Computed values

Fe4GaInN2 (No. 187); GGA-PBEsol; elastic modulus C13: 119.0 GPa; elastic modulus C33: 298.2 GPa; elastic modulus C44: 73.84 GPa; largest atomic spin magnetic moment: 0.817 μ_B; Poisson's ratio (Voigt–Reuss–Hill average): 0.306; vL (polycrystal): 6.070 km/s
AsBrSr2 (No. 166); HSE; elastic modulus C13: 16.16 GPa; elastic modulus C33: 41.11 GPa; elastic modulus C44: 15.12 GPa; Poisson's ratio (Voigt–Reuss–Hill average): 0.246; vL (polycrystal): 3.569 km/s; shear sound speed (polycrystalline): 2.070 km/s
CoFe6 (No. 166); r²SCAN; elastic modulus C13: 104.3 GPa; elastic modulus C33: 360.3 GPa; elastic modulus C44: 69.58 GPa; largest atomic spin magnetic moment: 2.876 μ_B; element-resolved orbital moment for the most magnetic element: 0.043 μ_B; Poisson's ratio (Voigt–Reuss–Hill average): 0.325
diyttrium carbide (No. 166); HISS; elastic modulus C13: 22.82 GPa; elastic modulus C33: 130.1 GPa; elastic modulus C44: 23.81 GPa; Poisson's ratio (Voigt–Reuss–Hill average): 0.252; vL (polycrystal): 5.365 km/s; shear sound speed (polycrystalline): 3.091 km/s
AsBa2Cs2P (No. 99); GGA-PBEsol; elastic modulus C13: 11.86 GPa; elastic modulus C33: 30.48 GPa; elastic modulus C44: 1.97 GPa; Poisson's ratio (Voigt–Reuss–Hill average): 0.350
NaScTe2 (No. 166); r²SCAN; elastic modulus C13: 19.70 GPa; elastic modulus C33: 52.76 GPa; elastic modulus C44: 20.44 GPa; Poisson's ratio (Voigt–Reuss–Hill average): 0.238; vL (polycrystal): 3.755 km/s; shear sound speed (polycrystalline): 2.203 km/s
AlRh2Ta (No. 123); HSE; elastic modulus C13: 169.6 GPa; elastic modulus C33: 393.0 GPa; elastic modulus C44: 132.3 GPa; Poisson's ratio (Voigt–Reuss–Hill average): 0.290; vL (polycrystal): 5.780 km/s; shear sound speed (polycrystalline): 3.144 km/s
Ag9Cr2Ti (No. 123), fixed TiCr2Pt9 cell; r²SCAN; elastic modulus C13: 197.6 GPa; elastic modulus C33: 227.2 GPa; elastic modulus C44: 83.48 GPa; largest atomic spin magnetic moment: 4.016 μ_B; Poisson's ratio (Voigt–Reuss–Hill average): 0.402; vL (polycrystal): 5.051 km/s
scandium antimonide (No. 194); GGA-PBEsol; elastic modulus C13: 54.15 GPa; elastic modulus C33: 132.8 GPa; elastic modulus C44: 65.31 GPa; Poisson's ratio (Voigt–Reuss–Hill average): 0.265; vL (polycrystal): 4.749 km/s; shear sound speed (polycrystalline): 2.687 km/s
Cr4Ga3Hf (No. 123); r²SCAN; elastic modulus C13: 70.81 GPa; elastic modulus C33: 181.1 GPa; elastic modulus C44: 99.51 GPa; largest atomic spin magnetic moment: 3.172 μ_B; Poisson's ratio (Voigt–Reuss–Hill average): 0.225; vL (polycrystal): 4.850 km/s
NaAlAg2Cl6 (R3), at 6 GPa; GGA-PBEsol; elastic modulus C13: 47.11 GPa; elastic modulus C33: 59.05 GPa; elastic modulus C44: 20.08 GPa; Poisson's ratio (Voigt–Reuss–Hill average): 0.385; vL (polycrystal): 4.394 km/s; shear sound speed (polycrystalline): 1.899 km/s
Co4TaW4 (No. 139), fixed TaW4Mo4 cell; r²SCAN; elastic modulus C13: 93.81 GPa; elastic modulus C33: 243.3 GPa; elastic modulus C44: 82.35 GPa; largest atomic spin magnetic moment: 1.957 μ_B; Poisson's ratio (Voigt–Reuss–Hill average): 0.303; vL (polycrystal): 3.928 km/s
HfSSe (P63mc); rev-vdW-DF2; elastic modulus C13: 8.77 GPa; elastic modulus C33: 37.52 GPa; elastic modulus C44: 7.58 GPa; Poisson's ratio (Voigt–Reuss–Hill average): 0.243
O5Pd2Y2 (No. 84); GGA-PBEsol; elastic modulus C13: 108.2 GPa; elastic modulus C33: 333.7 GPa; elastic modulus C44: 34.35 GPa; Poisson's ratio (Voigt–Reuss–Hill average): 0.355; vL (polycrystal): 5.640 km/s; shear sound speed (polycrystalline): 2.673 km/s
Ba2F2HgSe2 (No. 115); WC; elastic modulus C13: 39.15 GPa; elastic modulus C33: 56.96 GPa; elastic modulus C44: 30.73 GPa; Poisson's ratio (Voigt–Reuss–Hill average): 0.293; vL (polycrystal): 3.532 km/s; shear sound speed (polycrystalline): 1.913 km/s
AsBInSb (No. 123); r²SCAN; elastic modulus C13: 28.56 GPa; elastic modulus C33: 124.1 GPa; elastic modulus C44: 14.69 GPa; Poisson's ratio (Voigt–Reuss–Hill average): 0.302; vL (polycrystal): 4.332 km/s; shear sound speed (polycrystalline): 2.306 km/s
RbTlSc2Se4 (P-6m2); GGA-PBEsol; elastic modulus C13: 28.71 GPa; elastic modulus C33: 89.83 GPa; elastic modulus C44: 28.06 GPa; Poisson's ratio (Voigt–Reuss–Hill average): 0.256; vL (polycrystal): 3.824 km/s; shear sound speed (polycrystalline): 2.189 km/s
BiGaO2S (No. 99); r²SCAN; elastic modulus C13: 62.26 GPa; elastic modulus C33: 142.2 GPa; elastic modulus C44: 31.74 GPa; Poisson's ratio (Voigt–Reuss–Hill average): 0.312; vL (polycrystal): 4.935 km/s; shear sound speed (polycrystalline): 2.579 km/s
AlCr (No. 129); r²SCAN; elastic modulus C13: 119.5 GPa; elastic modulus C33: 234.2 GPa; elastic modulus C44: 152.2 GPa; Poisson's ratio (Voigt–Reuss–Hill average): 0.221; vL (polycrystal): 8.027 km/s; shear sound speed (polycrystalline): 4.804 km/s
HfNi2Zn (No. 123); HSE; elastic modulus C13: 113.7 GPa; elastic modulus C33: 216.9 GPa; elastic modulus C44: 49.88 GPa; Poisson's ratio (Voigt–Reuss–Hill average): 0.331; vL (polycrystal): 4.536 km/s; shear sound speed (polycrystalline): 2.282 km/s
NiAs-type ScTe (P63/mmc); GGA-PBEsol; elastic modulus C13: 67.66 GPa; elastic modulus C33: 110.6 GPa; elastic modulus C44: 69.77 GPa; Poisson's ratio (Voigt–Reuss–Hill average): 0.282; vL (polycrystal): 4.515 km/s; shear sound speed (polycrystalline): 2.488 km/s
MnFeHfSi2 (I-4m2); DFT-LDA; elastic modulus C13: 165.0 GPa; elastic modulus C33: 277.6 GPa; elastic modulus C44: 94.17 GPa; largest atomic spin magnetic moment: 1.638 μ_B; magnetocrystalline anisotropy energy E_MCA (positive favors an easy axis): 0.064 meV per atom; Ku: 0.780 MJ/m³
ReS2Se2V (No. 187); rVV10; elastic modulus C13: 25.68 GPa; elastic modulus C33: 78.42 GPa; elastic modulus C44: 18.98 GPa; largest atomic spin magnetic moment: 0.249 μ_B; Poisson's ratio (Voigt–Reuss–Hill average): 0.234
dititanium carbide (No. 164); r²SCAN; elastic modulus C13: 44.62 GPa; elastic modulus C33: 275.7 GPa; elastic modulus C44: 18.78 GPa; Poisson's ratio (Voigt–Reuss–Hill average): 0.326
Fe3Ta2Zr (No. 123); GGA-PBEsol; elastic modulus C13: 154.3 GPa; elastic modulus C33: 288.1 GPa; elastic modulus C44: 54.52 GPa; largest atomic spin magnetic moment: 0.881 μ_B; magnetocrystalline anisotropy energy E_MCA (positive favors an easy axis): -0.046 meV per atom; Ku: -0.508 MJ/m³
Co2Fe9Pd (No. 123); r²SCAN; elastic modulus C13: 143.9 GPa; elastic modulus C33: 277.9 GPa; elastic modulus C44: 122.4 GPa; largest atomic spin magnetic moment: 3.033 μ_B; element-resolved orbital moment for the most magnetic element: 0.053 μ_B; Poisson's ratio (Voigt–Reuss–Hill average): 0.288
F2I2MgRb2 (No. 139); r²SCAN; elastic modulus C13: 7.74 GPa; elastic modulus C33: 24.01 GPa; elastic modulus C44: 8.60 GPa; Poisson's ratio (Voigt–Reuss–Hill average): 0.297
Fe3InSn2 (No. 191); GGA-PBEsol (remark: not the ground state); elastic modulus C13: 53.20 GPa; elastic modulus C33: 230.1 GPa; elastic modulus C44: 59.67 GPa; largest atomic spin magnetic moment: 1.824 μ_B; element-resolved orbital moment for the most magnetic element: 0.069 μ_B; Poisson's ratio (Voigt–Reuss–Hill average): 0.262
TaTi3O8 (R-3); r²SCAN; elastic modulus C13: 197.6 GPa; elastic modulus C33: 335.5 GPa; elastic modulus C44: 94.43 GPa; largest atomic spin magnetic moment: 0.274 μ_B; Poisson's ratio (Voigt–Reuss–Hill average): 0.346; vL (polycrystal): 7.757 km/s
AlCoRh (No. 156); GGA-PBEsol; elastic modulus C13: 98.48 GPa; elastic modulus C33: 368.8 GPa; elastic modulus C44: 86.53 GPa; largest atomic spin magnetic moment: 1.860 μ_B; Poisson's ratio (Voigt–Reuss–Hill average): 0.273; vL (polycrystal): 6.213 km/s
AsCs2Mg4Rb2Sb3 (No. 107); GGA-PBEsol; elastic modulus C13: 12.07 GPa; elastic modulus C33: 25.89 GPa; elastic modulus C44: 8.52 GPa; Poisson's ratio (Voigt–Reuss–Hill average): 0.238; vL (polycrystal): 3.047 km/s; shear sound speed (polycrystalline): 1.788 km/s
BeGeNa2P2 (No. 156); DFT-LDA; elastic modulus C13: 15.00 GPa; elastic modulus C33: 68.14 GPa; elastic modulus C44: 9.04 GPa; median optical transition energy E_med: 3.520 eV; Poisson's ratio (Voigt–Reuss–Hill average): 0.280